Calculated properties

crystal  case  theory  result
gaseous NbCl3⁺  doublet, cation of: niobium trichloride  ωB97X-D3(BJ)  Hirshfeld charge on the Nb atom 0.93 e; Hirshfeld charge on each Cl atom 0.02 e; Hirshfeld spin population on the Nb atom 0.97; Hirshfeld spin population on each Cl atom 0.01
gaseous NbOBr2⁻  triplet, anion of: dibromooxoniobium  ωB97X-D3(BJ)  Hirshfeld charge on the Nb atom 0.34 e; Hirshfeld charge on the O atom -0.50 e; Hirshfeld charge on each Br atom -0.42 e; Hirshfeld spin population on the Nb atom 1.87; Hirshfeld spin population on the O atom -0.02; Hirshfeld spin population on each Br atom 0.08